Crystal	Symmetry	System	expt.	Theory	Remark	Formation energy from the elements [eV/atom]
monoclinic Ge2SbTeSe2	Pm	-	-	r2SCAN+rVV10	-	-0.1
Ta4Nb2V	P21/m	-	-	PET-OMat-S (machine-learned potential)	-	0.0
MgIn2Y3Zn3	Amm2	-	-	r²SCAN	-	-0.5
trigonal Ru3Nb2Ti	P-3m1	-	-	SevenNet-l3i5 (machine-learned potential)	-	-0.4
orthorhombic SnHgCu2Se2S2	Fmm2	-	-	AM05	doubtful: it includes the strain energy of another functional's geometry	-0.3
orthorhombic Al10NiCo3Ti2	Amm2	-	-	MACE-MPA-0 (machine-learned potential)	-	-0.5
monoclinic BiSc3SbTe	C2	-	-	r²SCAN	-	-1.1
tetragonal Sn2CdBeP4	I-4	-	-	HSE06	-	-0.2
orthorhombic Zn2AuPd6	Fmmm	-	-	r2SCAN+SOC	doubtful: it includes the strain energy of another functional's geometry	-0.3
tetragonal scheelite BiVO4	I41/a	-	-	TPSS	doubtful: it includes the strain energy of another functional's geometry	-1.9
cubic Ag3Te	Pm-3m	-	-	HSE06	doubtful: it includes the strain energy of another functional's geometry	0.0
rhombohedral Au3Na2KP2	R-3m	-	-	OFR2	-	-0.5
Ba2Ir2SO3	Pm	-	-	MACE-MPA-0 (machine-learned potential)	-	-1.4
monoclinic Zn6HgMgSeSTe6	Cm	-	-	HSE06	-	-0.7
ZrPt2S2Se4	Cm	sheet, 1 layer	-	r2SCAN+rVV10	doubtful: it includes the strain energy of another functional's geometry	-0.8
LaSc3As4Te4	Pm	-	-	HSE06	-	-1.2
beta-ZnP2	-	-	ZnP2 (phase not stated): formation enthalpy = -101.7 kJ/mol (298 K, relative to white phosphorus)	optB86b-vdW	doubtful: it includes the strain energy of another functional's geometry	-0.2
orthorhombic Ga4PtY	Cmcm	-	-	optB88-vdW	doubtful: it includes the strain energy of another functional's geometry	-0.6
rhombohedral In5NP2Sb2	R3m	-	-	HSE06	doubtful: it includes the strain energy of another functional's geometry	0.0
Ca2Au2Mg3ZnGa2	C2	-	-	GGA-PBEsol	-	-0.5
orthorhombic Rh2W	Pnma	-	-	SOGGA	doubtful: it includes the strain energy of another functional's geometry	-0.3
Cs4CaF5	I4/m	-	-	GAM	doubtful: it includes the strain energy of another functional's geometry	-2.7
orthorhombic CdGePAs	I2_12_12_1	-	-	GGA-PBEsol	-	-0.1
orthorhombic Bi4S3OTe2	C222	-	-	rMS-RPBEl	doubtful: it includes the strain energy of another functional's geometry	-0.1